Calculated properties

niobium monophosphide [Fm-3m]; PET-OMat-S (machine-learned potential); polycrystalline shear modulus in the Voigt-Reuss-Hill approximation: 78.94 GPa; Hill Young's modulus EH: 207.2 GPa; energy difference ΔE with respect to the I41md phase: 402.3 meV atom⁻¹; Poisson's ratio (Hill): 0.312; polycrystalline longitudinal elastic wave velocity vl: 6.809 km/s; speed of sound (shear waves, polycrystal): 3.558 km/s
Sn3GeO8 [C2/m], -4.5% [100] uniaxial strain; GGA-PBE; distance from Sn to its farthest first-shell neighbor: 2.111 angstrom; average Poisson strain: 1.520 %
FeAsS [P21/c]; RPBE (remark: doubtful); hole effective mass (harmonic mean over directions): 1.782 m₀
InGaAlAs3 [P3m1]; PET-OMat-S (machine-learned potential); atomic volume: 25.6 Å^3/atom
ScIn2GaN4 [Cmmm], +2.4% (001) biaxial strain; GGA-PBE; atomic volume: 12.3 Å^3/atom
LiGaS2 [P-3m1], -3% biaxial strain in the (0001) plane; GGA-PBEsol; lowest zone-center optical phonon frequency (negative if imaginary): 166.2 cm⁻¹; average high-frequency dielectric constant: 7.482; static refractive index n(0) averaged over directions: 2.735
LiAu2N [P4/mmm]; MACE-MPA-0 (machine-learned potential); ΔEf: 0.21 eV per atom
zirconium(IV) silicate [Pmc21]; GGA-PBEsol; ΔEf: -3.08 eV per atom [measured: ZrSiO4 (zircon, I41/amd): formation enthalpy = -2033.4 kJ/mol (298 K)]
SnSi3O8 [C2/m], +3% [100]/[010] shear strain; HSE06@PBE; calculated energy gap: 5.00 eV
Pb2ZrTiO6 [R3m], -0.8% biaxial strain in the (0001) plane; CHGNet 0.3.0 (machine-learned potential); energy relative to the unstrained structure: 1.120 meV atom⁻¹; avg. in-plane stress (+ = tension): -1.623 GPa
In3AlO6 [R3], -2.4% [0001] uniaxial strain, lateral dimensions fixed; GGA-PBE; electron band mass: 0.21 m₀
Fe4GaAlB4 [Cmmm], spins ferromagnetic; GGA-PBE; lattice constant a: 2.930 angstrom; b lattice parameter: 11.01 angstrom; lattice constant c: 5.724 angstrom; crystal density: 6.533 g/cm^3; average nearest-neighbor distance ⟨dNN⟩: 2.010 angstrom